## Ag2ZrAl (Fm-3m)
r2SCAN results
real part of the dielectric function at 633 nm: 0.42
imaginary part of the dielectric constant at a wavelength of 633 nm: 14

## CeMnSi2 (Cmcm)
r2SCAN results
real part of the dielectric function at 633 nm: 6.6
imaginary part of the dielectric constant at a wavelength of 633 nm: 19

## LaIrBN (P4/nmm)
r2SCAN results
real part of the dielectric function at 633 nm: 8.7
imaginary part of the dielectric constant at a wavelength of 633 nm: 11

## NbPd6Al (P4/mmm)
r2SCAN results
real part of the dielectric function at 633 nm: 9.9
imaginary part of the dielectric constant at a wavelength of 633 nm: 35

## TaFe4Pd (F-43m)
r2SCAN results
real part of the dielectric function at 633 nm: -1.2
imaginary part of the dielectric constant at a wavelength of 633 nm: 26

## Sr2Ca5Sn3N2 (Cmmm)
r2SCAN results
real part of the dielectric function at 633 nm: 9.3
imaginary part of the dielectric constant at a wavelength of 633 nm: 8.6

## Ca4RuGa (C2/c)
r2SCAN results
real part of the dielectric function at 633 nm: -3.7
imaginary part of the dielectric constant at a wavelength of 633 nm: 15

## Nb5AlP2 (I4/mcm)
r2SCAN results
real part of the dielectric function at 633 nm: 0.44
imaginary part of the dielectric constant at a wavelength of 633 nm: 24

## Nb2Mn3Si (P63/mmc)
r2SCAN results
real part of the dielectric function at 633 nm: -2.3
imaginary part of the dielectric constant at a wavelength of 633 nm: 31

## La2Pt5Ge (Cm)
r2SCAN results
real part of the dielectric function at 633 nm: -0.35
imaginary part of the dielectric constant at a wavelength of 633 nm: 18

## TiIrSi (Pnma)
r2SCAN results
real part of the dielectric function at 633 nm: 5.4
imaginary part of the dielectric constant at a wavelength of 633 nm: 24

## ScRhPdGa (I-4m2)
r2SCAN results
real part of the dielectric function at 633 nm: 0.58
imaginary part of the dielectric constant at a wavelength of 633 nm: 18

## Mg2AgAu5 (I4/mmm)
r2SCAN results
real part of the dielectric function at 633 nm: -12
imaginary part of the dielectric constant at a wavelength of 633 nm: 7.0

## BaPt5Sn2 (Immm)
r2SCAN results
real part of the dielectric function at 633 nm: -6.2
imaginary part of the dielectric constant at a wavelength of 633 nm: 23

## TiVMoMn (P4mm)
r2SCAN results
real part of the dielectric function at 633 nm: -1.5
imaginary part of the dielectric constant at a wavelength of 633 nm: 27

## LaZn4 (Cmcm)
r2SCAN results
real part of the dielectric function at 633 nm: -4.9
imaginary part of the dielectric constant at a wavelength of 633 nm: 18

## TaCu2Zn (P4/mmm)
r2SCAN results
real part of the dielectric function at 633 nm: -6.3
imaginary part of the dielectric constant at a wavelength of 633 nm: 7.1

## ZrNi4Ga2Al (R-3m)
r2SCAN results
real part of the dielectric function at 633 nm: -2.3
imaginary part of the dielectric constant at a wavelength of 633 nm: 15

## YPd4ZnAl2 (R-3m)
r2SCAN results
real part of the dielectric function at 633 nm: -11
imaginary part of the dielectric constant at a wavelength of 633 nm: 9.0

## Ba2RhCuZn6 (Fm-3m)
r2SCAN results
real part of the dielectric function at 633 nm: 6.2
imaginary part of the dielectric constant at a wavelength of 633 nm: 15

## Ag5SnSe6 (C2/m)
r2SCAN results
real part of the dielectric function at 633 nm: -0.56
imaginary part of the dielectric constant at a wavelength of 633 nm: 4.8

## VZn (P4/mmm)
r2SCAN results
real part of the dielectric function at 633 nm: 20
imaginary part of the dielectric constant at a wavelength of 633 nm: 18

## Nb3Ni2Si (Fd-3m)
r2SCAN results
real part of the dielectric function at 633 nm: 0.35
imaginary part of the dielectric constant at a wavelength of 633 nm: 23

## LaRh2Sn (Pmmn)
r2SCAN results
real part of the dielectric function at 633 nm: -2.3
imaginary part of the dielectric constant at a wavelength of 633 nm: 19